1. tetragonal ordered SrAg2Ga0.5Al1.5 (P-4m2): r²SCAN zz component of the Sr electric-field-gradient tensor in its principal axis system 1.51 ×10²¹ V/m², quadrupole asymmetry parameter for strontium 0.38, unsigned quadrupole coupling constant (QCC) of Sr 11.1 MHz, maximum strontium nuclear quadrupole resonance (NQR) frequency 1.83 MHz, zz component of the Ga electric-field-gradient tensor in its principal axis system -3.05 ×10²¹ V/m², quadrupole asymmetry parameter for gallium 0.00
2. Ni5SiSe2 (I4/mmm): r2SCAN+rVV10 magnetic moment per atom 0.00 μB per atom
3. orthorhombic Sr11Ca3 (Immm): r²SCAN ħω_p 1.37 eV, Fermi-surface rms average of v_F 2.18 ×10⁵ m/s, ρλ 66.9 ×10⁻¹⁶ Ω m², lowest plasma frequency ω_p 0.77 eV, max. plasma freq. 1.95 eV, product of bulk resistivity and mean free path (ρ_0λ) along the optimal axis 39.0 ×10⁻¹⁶ Ω m²
4. Gd3Mg3CuGa2 (P-62m): r²SCAN E_form -0.43 eV/atom
5. monoclinic La4BiSbAs2 (P2/m): r2SCAN+rVV10 nearest-neighbour La–As distance 3.11 Å, nearest-neighbour La–Sb distance 3.25 Å, nearest-neighbour La–Bi distance 3.27 Å
6. tetragonal Y2ScAgC (P4/mmm): r²SCAN N(E_F) 0.69 per eV per atom
7. triclinic C12H14MgN4O10 (P-1): r2SCAN+rVV10 hole effective mass m_h* at 18° from [010] 8.3 m_0, valence-band hole effective mass at an angle of 17° to a 15 m_0, hole effective mass at 11° from the normal to the ab plane 40 m_0
8. monoclinic Ba4SnP (C2/c): r²SCAN average volume per atom 47.4 Å^3/atom
9. rhombohedral NiSc2TiO6 (R3): r2SCAN+U nearest-neighbour Ti–O distance 1.90 Å, nearest-neighbour Sc–O distance 2.03 Å, nearest-neighbour Ni–O distance 2.04 Å
10. orthorhombic NiMn5O4(BO3)2 (Pmc21): r2SCAN+U electron DOS effective mass 5.3 m_0, effective density of states in the conduction band at room temperature 3.1e+20 cm⁻³, separation between the lowest conduction band and the next one of the same spin 0.08 eV, hole mass 5.1 m_0, valence band DOS mass 4.9 m_0, valence band effective density of states N_v at room temperature 2.8e+20 cm⁻³
11. tetragonal ordered TlBr0.5Cl0.5 (P4/mmm): r2SCAN+rVV10 zz component of the Br electric-field-gradient tensor in its principal axis system -0.039 ×10²¹ V/m², quadrupole asymmetry parameter for bromine 0.00, unsigned quadrupole coupling constant (QCC) of Br 0.293 MHz, maximum bromine nuclear quadrupole resonance (NQR) frequency 0.147 MHz, zz component of the Cl electric-field-gradient tensor in its principal axis system 0.013 ×10²¹ V/m², quadrupole asymmetry parameter for chlorine 0.00
12. tetragonal NiCu3Al4 (P4/mmm): r²SCAN ħω_p 6.01 eV, Fermi-surface rms average of v_F 8.97 ×10⁵ m/s, ρλ 13.1 ×10⁻¹⁶ Ω m², lowest plasma frequency ω_p 5.50 eV, max. plasma freq. 6.25 eV, product of bulk resistivity and mean free path (ρ_0λ) along the optimal axis 12.4 ×10⁻¹⁶ Ω m²